According to DFT (LDA), Y4RuAg3 (P4/mmm) has a volume of 21.1 Å³/atom.
At the hybrid DFT (HSE06) level, Mg2Rh6C (Fm-3m) shows a volume of 13.3 Å³/atom.
At the PET-OMat-S (machine-learned potential) level, NiCd2Zn3O6 (R3) shows a volume of 13.7 Å³/atom.
According to DFT (PBEsol), Mg4LaCd (P4/mmm) has a volume of 24.0 Å³/atom.